Computed values

When AuSbTe2 in R3m is calculated with PET-OMat-S (machine-learned potential) (remark: without LO-TO splitting), the top optical phonon is 149 cm-1.